Calculated properties

Within B3LYP, Sn2SeSC2N2F2 in Pmn21 (remark: doubtful: it includes the strain energy of another functional's geometry) is found to have an energy of mixing ΔE_mix (reference states: SnSCNF and SnSeCNF, both in space group Pnma) of 0.091 meV atom⁻¹.